First-principles data

zinc-blende Si0.5Ge0.5, Cu interstitial, an ordered alloy, charge +1, atom: Si with 4 Ge at 2.40 to 2.44 Å and 1 Cu at 2.46 Å, 2.5 Å from the defect by r2SCAN ΔSCF (remark: such values missed their lab check; one k-point can split like atoms by about 0.3 eV; the frozen core may make Si's shifts 10 to 20% too large) -> final-state contribution to the Si 2p core-level shift relative to the perfect crystal -0.02 eV